formula, space group, functional, result
AsNi7, Fm-3m, r2SCAN, plasma frequency 4.30 eV; rms Fermi velocity 2.87 ×10⁵ m/s; resistivity times mean free path 9.12 ×10⁻¹⁶ Ω m²; spin polarisation of current 29 %
GaNiPd2, Fmmm, r2SCAN, plasma frequency 2.94 eV; rms Fermi velocity 2.93 ×10⁵ m/s; resistivity times mean free path 18.0 ×10⁻¹⁶ Ω m²; lowest plasma frequency 2.85 eV; highest plasma frequency 3.00 eV; resistivity times mean free path along best axis 17.7 ×10⁻¹⁶ Ω m²
B2CaRhRu, I-4m2, r2SCAN, plasma frequency 4.11 eV; rms Fermi velocity 5.46 ×10⁵ m/s; resistivity times mean free path 16.3 ×10⁻¹⁶ Ω m²; lowest plasma frequency 2.79 eV; highest plasma frequency 4.63 eV; resistivity times mean free path along best axis 12.7 ×10⁻¹⁶ Ω m²
Al5Fe6Mn, Cmmm, r2SCAN, plasma frequency 2.41 eV; rms Fermi velocity 2.14 ×10⁵ m/s; resistivity times mean free path 19.7 ×10⁻¹⁶ Ω m²; lowest plasma frequency 1.61 eV; highest plasma frequency 3.06 eV; resistivity times mean free path along best axis 12.9 ×10⁻¹⁶ Ω m²